Relaxed structures from a DFT study of these cases:
- a Ga dangling bond (backed by three N) with added F near the interface of SiO2 on GaN(1-100)
- a Ga dangling bond (backed by three N) near the interface of SiO2 on GaN(1-100)

They can include metastable forms and reference structures, such as a clean host or a free molecule. Learned potentials proposed many of the starting structures, and made any amorphous part.

A periodic cell (FGa80H4N80O70Si35, charge +1), relaxed in r2SCAN:
270
Lattice="12.7344 0 0 0 10.3688 0 -0.7418 0.9081 25.2844" pbc="T T T"
N 10.894 4.706 0.392
Ga 10.908 2.735 0.567
N 1.402 4.75 0.637
N 4.582 4.843 0.609
Ga 10.935 7.942 0.607
Ga 1.398 8.047 0.579
Ga 7.726 8.023 0.645
N 10.856 9.895 0.627
N 1.471 10.034 0.58
Ga 1.411 2.796 0.654
N 7.708 4.611 0.674
Ga 4.602 2.888 0.777
Ga 4.561 8.068 0.772
N 4.631 10.019 0.806
Ga 7.733 2.703 0.921
N 7.701 9.989 0.881
Ga 12.484 5.428 1.423
Ga 12.525 0.243 1.458
N 12.517 2.192 1.55
Ga 9.331 5.364 1.5
Ga 6.173 5.429 1.632
Ga 2.978 5.48 1.555
N 9.332 7.313 1.569
N 2.929 7.421 1.64
N 12.549 7.379 1.56
Ga 9.348 0.22 1.693
Ga 2.995 0.286 1.662
N 2.988 2.235 1.659
N 9.409 2.161 1.706
N 6.163 7.374 1.67
Ga 6.154 0.27 1.817
N 6.116 2.209 1.819
N 12.508 4.795 3.314
Ga 12.515 2.83 3.381
N 2.987 4.81 3.399
N 9.336 4.78 3.381
Ga 2.97 8.027 3.446
Ga 9.316 7.98 3.382
Ga 12.532 8.017 3.378
N 12.53 9.976 3.353
Ga 9.366 2.829 3.495
Ga 2.981 2.855 3.474
N 6.155 4.806 3.48
Ga 6.159 8.005 3.504
N 9.351 9.935 3.503
N 2.975 9.981 3.479
Ga 6.153 2.856 3.59
N 6.152 9.953 3.597
Ga 1.358 0.261 4.324
Ga 10.965 0.252 4.336
N 1.362 2.201 4.344
Ga 1.369 5.41 4.28
Ga 10.931 5.419 4.279
N 10.931 7.372 4.306
Ga 7.772 0.234 4.44
Ga 4.546 0.251 4.446
N 7.78 2.192 4.439
N 10.966 2.197 4.389
Ga 4.551 5.443 4.387
Ga 7.768 5.426 4.373
N 1.369 7.372 4.364
N 4.539 7.392 4.423
N 7.767 7.375 4.41
N 4.54 2.206 4.45
Ga 10.73 8.105 6.043
N 1.405 4.736 6.119
N 10.918 4.797 6.138
Ga 1.564 8.101 6.103
Ga 1.384 2.771 6.19
Ga 10.943 2.8 6.225
N 4.555 4.811 6.23
N 7.767 4.796 6.218
N 1.391 9.993 6.191
N 10.935 9.989 6.196
Ga 7.766 2.842 6.26
Ga 4.562 2.856 6.264
Ga 4.566 8.016 6.268
Ga 7.737 8.011 6.252
N 4.552 9.965 6.268
N 7.764 9.962 6.269
F 12.486 7.585 6.754
Ga -0.197 5.211 7.022
N 2.966 2.203 7.147
Ga 6.166 5.422 7.15
Ga 2.975 0.263 7.172
Ga 9.35 0.257 7.168
N -0.206 2.145 7.152
N 6.167 2.203 7.16
N 9.358 2.205 7.18
Ga 2.938 5.418 7.153
Ga 9.355 5.405 7.167
N 2.927 7.387 7.229
N 6.152 7.377 7.177
N 9.382 7.369 7.162
Ga -0.201 10.535 7.178
Ga 6.156 10.616 7.163
N 0.31 5.919 8.679
Ga -0.228 2.79 9.002
Ga 2.974 2.823 8.984
Ga 6.174 2.839 8.998
Ga 9.337 2.823 9.034
N 12.122 4.687 8.95
N 3.043 4.774 8.975
N 6.173 4.789 8.984
N 9.252 4.77 8.999
Ga 6.17 8.032 9.022
Ga 9.383 8.025 9.011
N -0.181 9.797 8.993
N 2.98 10.009 8.994
N 6.158 9.977 8.984
N 9.362 9.97 8.989
Ga 3.018 8.089 9.107
Ga -0.105 7.802 9.366
N 1.372 2.154 9.858
N 4.579 2.194 9.881
N 10.93 2.159 9.947
Ga 4.613 5.448 9.893
N 7.777 7.367 9.879
Ga 4.574 10.613 9.931
Ga 7.746 10.625 9.895
Ga 10.967 10.554 9.923
N 7.74 2.205 9.964
Ga 7.723 5.413 9.961
Ga 10.75 5.393 10.045
Ga 1.637 5.611 9.99
N 4.6 7.4 9.993
Ga 1.382 10.537 9.967
N 10.893 7.34 10.052
N 1.609 7.533 10.315
Ga 1.367 2.877 11.634
Ga 4.553 2.868 11.68
N 1.35 4.844 11.7
N 4.556 4.828 11.7
Ga 7.775 8.035 11.678
N 4.531 9.969 11.742
N 7.722 9.979 11.69
Ga 7.704 2.84 11.831
Ga 10.93 2.839 11.794
N 7.767 4.784 11.818
N 1.382 9.996 11.826
N 10.95 9.956 11.755
N 10.86 4.785 11.866
Ga 4.583 8.036 11.879
Ga 10.938 8.014 11.865
Ga 1.473 8.092 12.187
N 2.947 2.262 12.528
N -0.171 2.173 12.62
N 6.252 7.344 12.648
Ga 9.319 10.589 12.619
N 9.325 2.149 12.657
N 6.081 2.151 12.732
Ga 2.977 5.436 12.689
Ga 6.138 5.392 12.692
N 9.303 7.421 12.712
Ga -0.214 10.576 12.744
Ga 6.134 10.556 12.688
Ga -0.226 5.388 12.751
Ga 2.975 10.661 12.751
Ga 9.31 5.437 12.874
N -0.236 7.337 12.954
N 3.121 7.385 13.179
H 9.358 2.43 13.64
Si 2.884 2.884 14.18
O 5.984 4.416 14.212
O 2.862 4.471 14.18
O 6.09 9.552 14.211
O 9.167 9.79 14.219
H 2.941 10.306 14.225
Si 0.027 2.787 14.255
Si 5.752 2.843 14.345
O -0.178 4.37 14.259
Si 6.375 7.981 14.3
Si 9.211 8.195 14.314
O -0.227 9.621 14.307
O 9.428 5.009 14.63
Si 12.148 8.08 14.568
O 1.497 2.308 14.785
O 4.263 2.372 14.834
O 11.63 1.945 15.044
O 5.229 7.081 14.998
Si 3.651 7.48 14.954
O 7.825 7.623 14.951
O 10.601 7.764 14.992
O 6.677 2.135 15.424
O 3.693 8.925 15.725
O 0.175 7.378 15.794
O 2.867 6.444 15.903
Si 9.34 4.689 16.205
Si 11.36 2.279 16.603
O 10.379 3.529 16.636
O 7.887 4.103 16.567
Si 7.261 2.657 16.835
O 8.241 1.43 17.131
O 0.039 2.69 17.254
O 9.603 5.876 17.262
Si 3.899 9.18 17.331
O 10.774 1.007 17.403
Si 0.102 7.593 17.416
Si 2.794 6.423 17.537
O 0.397 9.176 17.591
O 2.796 10.311 17.692
O 1.249 6.598 17.984
O 3.635 7.725 18.014
O 5.296 9.644 18.031
O 6.265 2.877 18.066
Si 9.357 1.043 18.191
O 3.433 5.104 18.212
O 11.475 7.295 18.211
Si 1.43 10.001 18.507
Si 10.118 6.531 18.64
Si 0.419 2.509 18.814
O 9.038 9.991 18.808
O 0.804 0.976 19.101
O 1.62 3.487 19.121
O 8.933 7.486 19.171
O 9.389 2.21 19.317
O 4.121 2.761 19.374
Si 3.097 3.999 19.36
Si 5.708 2.528 19.53
Si 5.631 9.832 19.635
O 11.917 2.943 19.736
O 1.812 9.008 19.697
O 6.03 1.002 19.909
O 10.442 5.574 19.93
Si 8.552 8.882 19.86
O 6.941 8.965 20.073
Si 10.576 2.377 20.411
O 4.31 9.512 20.541
O 6.354 3.43 20.719
O 3.15 4.611 20.847
Si 2.905 8.739 20.833
O 10.897 0.896 20.943
O 3.254 7.181 20.871
O 8.156 5.323 21.142
O 5.47 5.845 21.214
O 9.421 9.085 21.232
Si 9.754 5.056 21.309
O 10.062 3.47 21.479
Si 6.674 4.795 21.517
Si 3.869 5.867 21.515
O 12.062 8.967 21.765
Si 10.72 9.898 21.783
O 2.074 9.11 22.161
O 10.344 5.743 22.692
Si 0.586 9.266 22.776
O 6.686 4.679 23.145
O 3.477 5.797 23.099
O 0.326 10.857 23.096
O 10.548 10.419 23.303
O 2.64 0.895 23.824
O 8.223 11.046 23.804
O 8.267 6.611 23.932
O 5.438 11.081 23.864
Si 9.875 6.463 24.07
O 5.633 6.833 24.115
O 0.539 8.408 24.145
Si 1.104 1.286 24.23
Si 6.894 5.854 24.222
Si 9.757 1.04 24.259
O 10.104 2.604 24.344
O 0.789 2.849 24.341
Si 4.042 6.632 24.343
O 10.447 7.921 24.338
H 7.013 8.749 24.422
Si 6.871 1.178 24.518
Si 4.042 1.311 24.474
O 4.09 2.906 24.523
O 3.478 8.112 24.497
O 6.971 2.75 24.643
H 0.695 5.996 24.954

A periodic cell (FGa80H4N80O70Si35, net moment 1 μB), relaxed in r2SCAN:
270
Lattice="12.7344 0 0 0 10.3688 0 -0.7418 0.9081 25.2844" pbc="T T T"
N 10.895 4.699 0.395
Ga 10.909 2.727 0.58
N 4.579 4.84 0.613
Ga 10.933 7.93 0.611
Ga 1.398 8.036 0.585
Ga 7.724 8.014 0.631
N 10.853 9.886 0.628
N 1.469 10.028 0.583
Ga 1.407 2.79 0.672
N 7.709 4.601 0.677
N 1.4 4.742 0.653
Ga 4.597 2.884 0.79
Ga 4.563 8.062 0.76
N 4.629 10.016 0.804
Ga 7.732 2.695 0.934
N 7.698 9.983 0.877
Ga 12.524 0.23 1.48
Ga 9.332 5.356 1.515
Ga 12.483 5.417 1.452
N 12.546 7.368 1.546
N 12.515 2.181 1.561
Ga 6.173 5.424 1.638
Ga 2.974 5.476 1.576
N 9.319 7.305 1.552
N 2.943 7.417 1.62
Ga 9.345 0.211 1.699
Ga 2.992 0.281 1.673
N 2.986 2.229 1.668
N 9.408 2.152 1.709
N 6.165 7.369 1.656
Ga 6.152 0.263 1.82
N 6.113 2.202 1.824
N 12.504 4.778 3.333
Ga 12.513 2.815 3.403
N 2.983 4.797 3.412
N 9.335 4.765 3.388
Ga 2.981 8.024 3.438
Ga 9.304 7.97 3.377
Ga 12.532 7.988 3.382
N 12.528 9.956 3.359
Ga 2.97 2.845 3.491
Ga 9.37 2.817 3.505
N 6.153 4.798 3.48
Ga 6.16 7.996 3.497
N 9.341 9.925 3.501
N 2.976 9.981 3.481
Ga 6.149 2.85 3.598
N 6.15 9.946 3.596
Ga 10.961 0.218 4.349
Ga 1.363 5.418 4.313
Ga 10.931 5.407 4.318
N 1.408 7.366 4.291
N 10.896 7.359 4.258
Ga 1.354 0.232 4.355
Ga 4.543 0.247 4.449
Ga 7.768 0.226 4.443
N 1.358 2.186 4.367
N 7.776 2.184 4.442
N 10.961 2.164 4.39
Ga 4.548 5.438 4.391
Ga 7.768 5.417 4.376
N 4.554 7.384 4.403
N 7.759 7.364 4.402
N 4.538 2.2 4.454
Ga 1.415 7.992 6.133
Ga 10.808 8.049 6.087
Ga 1.368 2.805 6.211
Ga 10.931 2.784 6.224
N 10.896 4.721 6.16
N 1.388 4.753 6.166
N 4.558 4.793 6.235
N 7.756 4.786 6.223
Ga 4.561 8.019 6.25
Ga 7.741 8.006 6.246
N 1.369 9.946 6.207
N 10.928 9.976 6.21
Ga 4.547 2.84 6.271
Ga 7.763 2.833 6.265
N 4.549 9.97 6.269
N 7.755 9.958 6.27
N 12.425 7.197 6.431
Ga 2.947 5.444 7.133
Ga 6.162 5.426 7.147
Ga 9.36 5.408 7.139
Ga 12.504 5.365 7.061
N 2.951 2.182 7.156
N 6.161 2.199 7.164
N 9.345 2.187 7.19
N 12.518 2.151 7.161
N 2.984 7.4 7.176
N 6.153 7.377 7.168
N 9.351 7.369 7.153
Ga -0.205 10.55 7.165
Ga 2.947 10.592 7.169
Ga 6.149 10.612 7.16
Ga 9.349 10.611 7.162
F 0.729 7.126 8.244
Ga -0.221 2.84 8.978
Ga 6.168 2.845 8.992
Ga 9.347 2.843 9.023
Ga 2.959 2.859 8.969
N -0.219 4.797 8.966
N 2.947 4.824 8.98
N 6.176 4.799 8.994
N 9.364 4.797 8.996
Ga 6.163 8.021 9.007
Ga 9.405 8.024 8.988
N -0.182 9.964 9.045
N 2.953 9.968 9.008
N 6.153 9.973 8.986
N 9.369 9.976 8.998
Ga 2.959 8.019 9.092
Ga -0.066 8.131 9.565
N 1.374 2.198 9.877
N 4.564 2.195 9.868
Ga 7.777 5.416 9.934
Ga 1.37 5.494 9.942
Ga 4.564 5.453 9.879
N 7.794 7.37 9.87
Ga 4.557 10.598 9.914
Ga 7.744 10.628 9.881
Ga 10.943 10.629 9.937
N 7.746 2.216 9.955
N 10.936 2.21 9.954
Ga 10.95 5.409 9.952
N 4.581 7.4 9.99
N 10.975 7.374 10.014
Ga 1.416 10.619 9.99
N 1.553 7.428 10.406
Ga 1.376 2.881 11.659
Ga 4.553 2.862 11.665
N 1.353 4.827 11.748
N 4.559 4.821 11.687
Ga 7.778 8.04 11.661
N 4.532 9.969 11.738
N 7.727 9.986 11.684
Ga 7.714 2.843 11.814
Ga 10.944 2.864 11.793
N 7.789 4.786 11.798
N 10.912 4.811 11.817
N 1.389 9.974 11.832
N 10.953 9.959 11.755
Ga 4.582 8.033 11.863
Ga 10.941 8.007 11.861
Ga 1.486 8.057 12.232
N 2.959 2.251 12.538
N -0.167 2.164 12.633
N 6.257 7.343 12.636
Ga 9.322 10.597 12.614
N 6.089 2.151 12.72
N 9.337 2.16 12.652
Ga 2.98 5.428 12.669
Ga 6.15 5.389 12.657
N 9.31 7.425 12.7
Ga -0.208 10.568 12.746
Ga 6.137 10.554 12.675
Ga -0.211 5.382 12.784
Ga 9.34 5.439 12.826
Ga 2.982 10.65 12.757
N -0.244 7.333 12.985
N 3.138 7.377 13.196
H 9.359 2.44 13.636
Si 2.903 2.888 14.182
O 6.005 4.42 14.189
O 2.893 4.474 14.179
O 6.095 9.547 14.202
O 9.165 9.792 14.213
H 2.946 10.302 14.232
Si 0.037 2.775 14.265
Si 5.768 2.848 14.327
O -0.202 4.354 14.289
Si 6.379 7.976 14.286
Si 9.213 8.197 14.303
O -0.23 9.623 14.32
O 9.449 5.013 14.599
Si 12.139 8.084 14.579
O 1.514 2.319 14.795
O 4.285 2.377 14.837
O 7.83 7.619 14.939
O 5.245 7.078 15.005
Si 3.666 7.469 14.952
O 10.592 7.772 15.005
O 11.656 1.916 15.06
O 6.702 2.149 15.407
O 3.703 8.916 15.727
O 0.167 7.379 15.806
O 2.875 6.443 15.909
Si 9.358 4.696 16.175
Si 11.368 2.276 16.606
O 10.379 3.52 16.61
O 7.901 4.123 16.552
Si 7.274 2.676 16.819
O 8.251 1.448 17.129
O 9.636 5.874 17.244
O 0.036 2.704 17.269
Si 3.909 9.176 17.329
O 10.781 1.011 17.419
Si 0.107 7.597 17.424
Si 2.8 6.425 17.54
O 0.404 9.181 17.597
O 2.807 10.31 17.69
O 6.271 2.892 18.048
O 1.256 6.603 17.991
O 3.643 7.725 18.02
O 5.305 9.642 18.028
Si 9.358 1.054 18.194
O 3.437 5.105 18.212
O 11.484 7.304 18.226
Si 1.442 10.003 18.509
Si 10.123 6.531 18.632
Si 0.425 2.512 18.824
O 9.028 10.003 18.807
O 0.818 0.979 19.102
O 1.627 3.489 19.128
O 8.933 7.49 19.147
O 9.394 2.223 19.318
O 4.131 2.766 19.368
Si 3.104 4.002 19.363
Si 5.721 2.536 19.515
Si 5.639 9.836 19.631
O 1.826 9.008 19.695
O 11.927 2.941 19.754
O 6.043 1.008 19.889
O 10.439 5.576 19.926
Si 8.557 8.881 19.852
O 6.946 8.966 20.072
Si 10.577 2.379 20.419
O 4.319 9.522 20.538
O 6.367 3.437 20.703
O 3.157 4.617 20.845
Si 2.914 8.747 20.839
O 10.888 0.893 20.938
O 3.266 7.189 20.883
O 8.159 5.331 21.136
O 5.475 5.845 21.212
O 9.43 9.075 21.22
Si 9.757 5.062 21.313
O 10.062 3.476 21.48
Si 6.681 4.796 21.516
Si 3.876 5.87 21.524
O 12.068 8.975 21.76
Si 10.721 9.896 21.785
O 2.077 9.128 22.156
O 10.349 5.745 22.691
Si 0.589 9.276 22.78
O 6.692 4.665 23.138
O 3.478 5.788 23.101
O 0.324 10.865 23.099
O 10.541 10.421 23.298
O 2.636 0.902 23.825
O 8.22 11.051 23.801
O 8.269 6.59 23.924
O 5.434 11.09 23.86
Si 9.876 6.456 24.079
O 5.636 6.809 24.107
O 0.545 8.412 24.14
Si 1.1 1.287 24.244
Si 6.898 5.835 24.229
Si 9.754 1.037 24.268
O 10.104 2.6 24.348
Si 4.045 6.623 24.349
O 10.435 7.921 24.328
O 0.785 2.849 24.35
H 6.997 8.753 24.404
Si 6.868 1.179 24.522
Si 4.037 1.315 24.48
O 4.084 2.91 24.528
O 3.498 8.111 24.474
O 6.967 2.75 24.649
H 0.689 5.99 24.972

A periodic cell (FGa80H4N80O70Si35, net moment 1 μB), relaxed in r2SCAN:
270
Lattice="12.7344 0 0 0 10.3688 0 -0.7418 0.9081 25.2844" pbc="T T T"
N 10.882 4.704 0.394
Ga 10.896 2.731 0.578
N 1.389 4.745 0.65
N 4.564 4.84 0.616
Ga 10.922 7.937 0.634
Ga 1.384 8.041 0.602
N 10.843 9.891 0.633
N 1.458 10.03 0.589
Ga 1.397 2.792 0.671
N 7.694 4.61 0.677
Ga 7.721 8.018 0.671
Ga 4.584 2.883 0.792
Ga 4.539 8.061 0.798
N 4.615 10.015 0.816
Ga 7.72 2.699 0.928
N 7.687 9.986 0.887
Ga 12.473 5.422 1.446
Ga 12.513 0.235 1.483
Ga 9.318 5.364 1.514
N 12.502 2.185 1.555
Ga 6.156 5.425 1.645
Ga 2.959 5.478 1.582
N 9.324 7.312 1.596
N 12.537 7.373 1.572
Ga 9.335 0.212 1.706
Ga 2.979 0.28 1.684
N 2.974 2.23 1.671
N 9.394 2.155 1.706
N 2.911 7.419 1.666
N 6.149 7.369 1.675
Ga 6.14 0.266 1.828
N 6.103 2.206 1.824
N 12.489 4.781 3.319
Ga 12.501 2.819 3.397
N 2.965 4.804 3.416
N 9.315 4.77 3.377
Ga 9.327 7.97 3.433
Ga 12.519 7.999 3.41
N 12.519 9.964 3.361
Ga 2.957 2.849 3.493
Ga 9.357 2.821 3.5
N 6.133 4.799 3.485
Ga 2.93 8.019 3.497
Ga 6.143 7.997 3.515
N 9.335 9.926 3.506
N 2.96 9.976 3.49
Ga 6.137 2.851 3.599
N 6.138 9.946 3.601
Ga 1.341 5.413 4.316
Ga 10.913 5.416 4.288
N 10.928 7.365 4.347
Ga 1.344 0.239 4.359
Ga 7.76 0.225 4.443
Ga 10.95 0.223 4.355
N 1.347 2.191 4.361
N 7.765 2.183 4.438
N 10.948 2.174 4.383
Ga 4.528 5.439 4.403
Ga 7.752 5.418 4.373
N 1.344 7.368 4.4
N 4.529 7.385 4.423
N 7.749 7.363 4.408
Ga 4.531 0.245 4.452
N 4.526 2.2 4.455
N 10.87 4.764 6.114
Ga 1.349 2.82 6.202
Ga 10.929 2.812 6.212
N 1.341 4.765 6.15
N 4.535 4.799 6.245
N 7.738 4.779 6.215
Ga 1.349 7.999 6.243
Ga 7.742 8.004 6.247
Ga 10.904 8.024 6.183
N 1.373 9.957 6.201
N 10.923 9.97 6.196
Ga 4.54 2.848 6.271
Ga 7.757 2.828 6.261
Ga 4.534 8.015 6.266
N 4.542 9.968 6.271
N 7.75 9.956 6.268
Ga 12.443 5.432 7.041
N 12.507 2.132 7.119
N 2.941 2.197 7.149
Ga 6.151 5.423 7.142
Ga 9.336 5.407 7.13
N 9.344 7.359 7.144
N 12.449 7.42 7.129
Ga 9.354 10.602 7.148
Ga 12.52 10.555 7.134
N 6.154 2.194 7.162
N 9.347 2.187 7.178
Ga 2.91 5.429 7.176
N 2.952 7.395 7.214
N 6.14 7.374 7.169
Ga 2.943 10.611 7.154
Ga 6.146 10.606 7.156
F 1.06 5.94 8.432
N 12.069 4.568 8.791
Ga -0.251 2.71 8.955
Ga 2.991 2.817 8.978
Ga 6.182 2.828 8.991
Ga 9.345 2.816 9.018
N 3.122 4.749 9.025
N 6.224 4.78 8.987
N 9.322 4.768 8.986
Ga -0.129 7.964 9.04
Ga 6.175 8.018 9.003
Ga 9.393 7.999 8.971
N -0.182 9.933 8.991
N 9.363 9.949 8.981
N 2.979 9.999 8.997
N 6.162 9.964 8.983
Ga 3.007 8.067 9.069
N 1.369 2.183 9.855
N 4.592 2.175 9.885
Ga 4.677 5.44 9.903
Ga 7.78 5.405 9.946
N 7.792 7.355 9.871
Ga 4.579 10.595 9.92
Ga 7.756 10.613 9.876
Ga 10.954 10.559 9.913
N 10.914 2.14 9.957
N 7.75 2.197 9.959
Ga 10.858 5.417 9.988
N 4.597 7.394 9.996
N 10.99 7.351 9.957
Ga 1.391 10.566 9.952
Ga 1.766 5.606 10.102
N 1.512 7.512 10.231
Ga 1.381 2.862 11.634
Ga 4.571 2.857 11.673
N 4.589 4.819 11.719
Ga 7.797 8.03 11.655
N 10.966 9.942 11.74
N 4.547 9.962 11.742
N 7.738 9.974 11.679
Ga 7.726 2.828 11.817
Ga 10.944 2.84 11.775
N 1.378 4.829 11.752
N 7.802 4.773 11.811
N 10.912 4.792 11.823
Ga 10.988 8 11.785
N 1.399 9.995 11.806
Ga 4.602 8.03 11.863
Ga 1.454 8.085 12.105
N 2.963 2.254 12.527
N -0.161 2.167 12.619
N 6.276 7.337 12.635
Ga 9.339 10.58 12.598
N 6.102 2.143 12.73
N 9.347 2.143 12.652
Ga 3.029 5.431 12.732
Ga 6.179 5.382 12.691
N 9.346 7.417 12.664
Ga 6.153 10.549 12.675
Ga -0.202 10.568 12.719
Ga 2.988 10.645 12.74
Ga -0.21 5.39 12.763
Ga 9.35 5.436 12.834
N -0.218 7.337 12.937
N 3.132 7.387 13.159
H 9.376 2.419 13.636
Si 2.901 2.865 14.179
O 6.007 4.407 14.215
O 2.886 4.454 14.209
O 6.119 9.547 14.204
O 9.187 9.777 14.199
H 2.936 10.305 14.216
Si 0.04 2.776 14.251
Si 5.77 2.832 14.338
O -0.17 4.36 14.264
Si 6.4 7.976 14.279
Si 9.242 8.182 14.271
O -0.216 9.627 14.293
Si 12.165 8.085 14.541
O 9.469 5.016 14.604
O 1.509 2.298 14.784
O 4.282 2.353 14.829
Si 3.666 7.499 14.931
O 7.856 7.604 14.911
O 5.243 7.091 14.985
O 10.622 7.753 14.967
O 11.646 1.94 15.052
O 6.688 2.13 15.429
O 3.713 8.938 15.714
O 0.189 7.391 15.778
O 2.879 6.464 15.884
Si 9.363 4.702 16.179
O 7.906 4.117 16.531
Si 11.377 2.292 16.605
O 10.396 3.543 16.628
Si 7.283 2.674 16.824
O 8.271 1.456 17.125
O 9.613 5.884 17.248
O 0.053 2.711 17.258
Si 3.91 9.189 17.32
O 10.797 1.026 17.419
Si 0.109 7.603 17.398
Si 2.803 6.435 17.517
O 0.403 9.185 17.586
O 2.803 10.317 17.68
O 1.259 6.609 17.966
O 3.645 7.734 18.001
O 5.302 9.656 18.027
O 6.3 2.903 18.065
Si 9.373 1.064 18.196
O 3.437 5.114 18.192
O 11.485 7.3 18.196
Si 1.44 10.008 18.5
Si 10.123 6.542 18.628
Si 0.433 2.52 18.816
O 9.04 10.013 18.806
O 0.818 0.984 19.093
O 1.636 3.495 19.125
O 8.94 7.506 19.149
O 9.402 2.23 19.322
O 4.14 2.782 19.353
Si 3.111 4.017 19.351
Si 5.726 2.547 19.522
Si 5.635 9.847 19.632
O 11.933 2.951 19.743
O 1.825 9.016 19.689
O 6.038 1.018 19.896
O 10.441 5.593 19.926
Si 8.559 8.896 19.852
O 6.946 8.978 20.065
Si 10.588 2.391 20.419
O 4.314 9.531 20.537
O 6.361 3.445 20.717
O 3.167 4.631 20.834
Si 2.908 8.754 20.837
O 10.9 0.905 20.942
O 3.269 7.199 20.87
O 8.161 5.333 21.14
O 5.479 5.859 21.216
O 9.427 9.093 21.221
Si 9.76 5.076 21.314
O 10.077 3.491 21.479
Si 6.68 4.806 21.524
Si 3.878 5.883 21.521
O 12.061 8.976 21.769
Si 10.721 9.908 21.789
O 2.068 9.12 22.157
O 10.344 5.765 22.693
Si 0.583 9.275 22.789
O 6.684 4.679 23.146
O 3.468 5.808 23.097
O 0.319 10.865 23.102
O 10.534 10.431 23.301
O 2.627 0.892 23.832
O 8.208 11.044 23.809
O 8.258 6.603 23.924
O 5.422 11.078 23.871
Si 9.865 6.468 24.084
O 5.619 6.826 24.11
Si 1.092 1.286 24.25
Si 6.884 5.854 24.233
O 0.538 8.417 24.153
Si 9.741 1.038 24.273
O 10.085 2.604 24.347
O 10.425 7.931 24.348
O 0.78 2.849 24.351
Si 4.029 6.632 24.358
H 7.016 8.736 24.447
Si 6.856 1.173 24.529
Si 4.027 1.306 24.49
O 4.072 2.902 24.533
O 3.468 8.113 24.511
O 6.949 2.747 24.646
H 0.684 5.992 24.968
